- Sc2PbTe (P-6m2): r²SCAN+rVV10 net spin moment 0.0 μB/atom
- CsInTiCl6 (F-43m): rev-vdW-DF2 net spin moment 0.0 μB/atom
- NaIn2Bi (Fm-3m): r2SCAN meta-GGA net spin moment 0.0 μB/atom
- ReO2I2 (I4/mmm): DFT (PBE) net spin moment 0.0 μB/atom
- NaMg2RhPd2 (P4/mmm): DFT (PBEsol) net spin moment 0.0 μB/atom
- TlInSn2S4 (C2/m): r²SCAN+rVV10 net spin moment 0.0 μB/atom
- LiBeBO3 (P1): r2SCAN meta-GGA net spin moment 0.0 μB/atom
- SbPSO7 (P1): r²SCAN+rVV10 net spin moment 0.0 μB/atom